First-principles data

W3Mo (P4/nmm) | r2SCAN+SOC | mean atomic volume 16 Å3/atom
Sn3CaO4 (P-62c) | HSE06 | mean atomic volume 17 Å3/atom
ordered GaP0.6As0.4 (I-4m2) | PBEsol | mean atomic volume 21 Å3/atom
ZnCdMg2Se4 (Amm2) | MACE-MPA-0 (machine-learned potential) | mean atomic volume 27 Å3/atom
Cs2TeCl2Br4 (I4/mmm) | HSE06 | mean atomic volume 38 Å3/atom
Cs5AgBr4 (I4/mmm) | r2SCAN-L | mean atomic volume 49 Å3/atom
AlAg3La (Cm) | HSE06 | mean atomic volume 22 Å3/atom
HfZrV10 (C2/m), -1.6% biaxial strain in the (001) plane | r2SCAN | mean atomic volume 15 Å3/atom